Calculations on the step Si₂H₆* + F* → SiH₃SiH₂* + HF* on Mo(110) with a preadsorbed F coverage of 7.1 nm⁻² (simulation cell of 1.12 nm² in the surface plane) with rev-vdW-DF2 (remark: the barrier may be far too high, as the path may not begin at the reactant's lowest pose; the layer rearranges into a higher form than its reference, and a lower one may exist) yield a magnitude of the TS imaginary frequency with the slab atoms held fixed of 757 1/cm and a ΔE_ZPE‡ for the forward reaction of -0.05 eV.
Calculations on SiH3CH3 adsorbed on Si-terminated Mo3Si(110) precovered with 11.1 C per nm² (1.35 nm² cell) with RPBE//rev-vdW-DF2 (remark: the same calculation in rev-vdW-DF2 missed its lab check on clean surfaces; the surface itself rearranges; the layer rearranges into a lower form than its reference; an adsorbed state may be short-lived; it may split as it lands; the layer has a lower arrangement that the search missed; may include a further rebuilding of the surface; it binds differently on the clean surface) yield a shift in adsorption energy vs. the clean surface (positive if weaker) of 0.90 eV.
With r2SCAN+rVV10, we obtain for Ca,Mo-codoped polar orthorhombic HfO₂ (Pca2₁) with 3.12% Ca and 3.12% Mo on the cation sites (zero stress, one Hf₃₀CaMoO₆₄ special quasirandom structure (SQS)) (remark: not checked against measurements) a one third of the trace of the optical dielectric tensor of 4.85.
With r2SCAN+rVV10, we obtain for a Si atom (bonded to 2 H and 2 I, and to N of the surface) of intact adsorbed SiH2I2 on Si(100)-(2×1) with one NH₂ and one H coadsorbed on each dimer in a non-alternating arrangement along the row (adsorbed at a surface density of 0.85 × 10¹⁴ per cm²) (remark: at best metastable, as a reacted form is lower) a minimum bond distance r_min(Si–H) of 1.47 Å, a d_max(Si–H) of 1.48 Å, a minimum bond distance r_min(Si–I) of 2.50 Å, a d_max(Si–I) of 2.64 Å, a Si–N bond length to the surface of 2.06 Å and a z − z(top heavy atom of the adsorbate-free surface) of 1.3 Å.
Calculations on the elementary step MoOI₄* + * → MoI₄* + O* on Mo₅Si₃(110) with Si termination with rev-vdW-DF2 (remark: the barrier may be far too high, as the path may not begin at the reactant's lowest pose) yield a Mo–O distance in the transition state, breaking bond of 2.91 Å, a magnitude of the TS imaginary frequency with the slab atoms held fixed of 77 1/cm, a total net Bader charge of the adsorbed species in the TS geometry of -2.05 e and a ΔE_ZPE‡ for the forward reaction of -0.02 eV.
Calculations on an F atom (bonded to Ti, and to Ru of the surface; F-Ti 1.91 Å, F-surface Ru 2.13 Å) of intact adsorbed TiF4 on uncovered (0001) face of ruthenium (adsorbed at a surface density of 0.99 × 10¹⁴ per cm²) with r2SCAN+rVV10 yield a z − z(top heavy atom of the adsorbate-free surface) of 2.1 Å.
With r2SCAN, we obtain for InAlP₂ (P-4m2) with 6.25% S substitution for P (1.4×10²¹ cm⁻³) (atomically ordered alloy, neutral dopants on a regular lattice, r2SCAN cell of the dopant-free crystal, SOC off) (remark: not checked against measurements) an undoped-host energy of the Γ–Z conduction valley 0.21 of the way from Γ toward Z, measured from the CBM of 0.133 eV, a change in the conduction valley energy at 0.21 of the Γ→Z path relative to the band edge due to doping of -0.031 eV, an undoped-host energy of the conduction-band valley at R measured from the conduction band minimum of 0.264 eV and a shift on doping of the R conduction valley relative to the conduction band minimum of -0.074 eV.
Calculations on the reaction Ir(C2H4)2(acac)* → Ir(CH3C(O)CC(CH3)O)(C2H4)2* + H* on Ir(111) precovered with 5.6 CO per nm² (1.61 nm² cell, acac: acetylacetonate) with harmonic transition-state theory on RPBE//rev-vdW-DF2 (remark: the barrier may be too high, as the path starts above the reactants' lowest state; may be too fast, as any rise to the separated fragments isn't counted) yield a log10 γ (reaction probability per gas-phase collision with the surface, no blocking by the layer, 300 °C) of -37.4.
With TASK, we obtain for V_O near the a-Y₂O₃/a-SiO₂ interface (z = 0.7 Å into a-Y₂O₃ (z = 0 at interface 1), bonding neighbors: 1 Si, 3 Y) (remark: one site in one model; a nearby site is lower; a lower state of another sort isn't counted; a lower structure may be missing; the same calculation in HSE06 missed its lab check) a (+2/+1) charge transition level above the VBM of amorphous Y₂O₃ of 2.14 eV.
With LAK on r2SCAN geometries, we obtain for a Zn atom (bonded to 4 O; 3.79 Å from the defect) at an O vacancy (charge +2; the missing O was bonded to 1 In and 3 Zn; nearest metals Zn at 2.2 Å, In at 2.3 Å, Zn at 2.3 Å, Zn at 2.9 Å and Zn at 3.7 Å) in non-crystalline In–Ga–Zn oxide with [In]:[Ga]:[Zn] = 5:1:6 (remark: such values missed their lab check; a learned potential made the glass; includes a lasting rearrangement of the glass) a zinc-67 quadrupolar coupling C_Q of 17.5 MHz.
Calculations on the reaction O-Si(OEt)3* + OH → O-Si(OEt)2(OCHMe)* + H2O (hydrogen abstraction by a radical; following O-H* + Si(OEt)4 → O-Si(OEt)3* + EtOH; the grafted Si is bonded to one O of the surface) on SiO₂(101) (α-cristobalite, 4.9 single silanols/nm²) (periodic cell with a 1.63 nm² cross section) with HSE06-D3(BJ)//r2SCAN+rVV10 with a ωB97M-V cluster correction (remark: not checked against measurements; no saddle was found) yield an overall energy barrier including desorption (largest rise from any state to a subsequent one) of 0.64 eV.
With HSE06, we obtain for a C–C defect pair (C_O–C_O) in o-HfO₂ (space group No. 29) (charge +1, spin 1/2, on the O site with 4 Hf at a mean 2.18 Å and the O site with 4 Hf at a mean 2.18 Å, about C1 symmetry, nucleus: Hf with 6 O at 1.97 to 2.48 Å and 2 C at 2.27 to 2.29 Å, 2.27 Å from the atom with the most spin) (remark: hardly checked against measurements for such a metal; the electron may be partly the host's own; the orbital term is left out, and may be large; the isotropic part lacks core polarization) a smallest-magnitude principal value of the ¹⁷⁷Hf hyperfine tensor of -9.32 MHz, a principal component of A(¹⁷⁷Hf) with the second-largest magnitude of -24.6 MHz and a ¹⁷⁷Hf principal hyperfine coupling constant (largest in magnitude) of -30.2 MHz.
With PBEsol + Landauer transport, we obtain for Ti-decorated Σ7 twist boundary on (111) in face-centered cubic Cu (on Cu sites, solute coverage 2.58 atoms/nm²) (remark: the same calculation in r2SCAN missed its lab check on pure metals' clean boundaries; the solute changed the boundary's structure; may not be converged) a change in specific resistance relative to the clean grain boundary of 0.333 fΩ m², a RA of 0.439 fΩ m², a mean electron reflection probability of 32.8 % and a Landauer conductance per unit area of 0.7481 ×10¹⁵ S/m².
With PBEsol on r2SCAN+rVV10 geometries, we obtain for a vacuum-separated Hf₀.₅Zr₀.₅O₂ (011) slab containing 8 cation planes and constructed from the non-centrosymmetric orthorhombic structure (space group Pca2_1) (1×2 slab, polar along c, layer-by-layer Hf/Zr ordering, each 75 Å² cell carrying 1 added OH⁻ on its positive face and as many H⁺ on its negative face) (remark: not checked against measurements; sensitive to the arrangement of H) a vacuum level (VL) offset of the +P face with respect to the −P face of -0.11 eV.
Calculations on the gas-phase ion-pair formation e⁻ + W(CO)4(py) → W(CO)3(py)⁻ + CO⁺ + e⁻ (py: pyridine) with ωB97M-V//ωB97X-D3(BJ) (remark: not checked against measurements) yield a thermochemical threshold at 0 K of 14.24 eV.
With G0W0@ωB97X-D3(BJ)//ωB97X-D3(BJ), we obtain for gaseous BCl(AsH3) (name: (arsine)chloroboron) (remark: not checked against measurements) a binding energy of occupied level 6 counted down from the HOMO, degenerate levels counted once of 20.5 eV and a binding energy of occupied level 7 counted down from the HOMO, degenerate levels counted once of 26.9 eV.